DFT results

At the r2SCAN+rVV10 on rescaled rev-vdW-DF2 geometries level, subsurface interstitial N under the stepped Mo(321) surface (the most weakly bound atom of an adsorbed layer of 5.4 N atoms/nm² (3 per cell), with the others left on the surface, most stable site 2.15 to 4.3 Å deep) (remark: the same calculation in rev-vdW-DF2 missed its lab check on pure metals; a whole plane shifted sideways, so it may depend on the slab's size) shows a ΔE relative to on-surface N of 1.79 eV.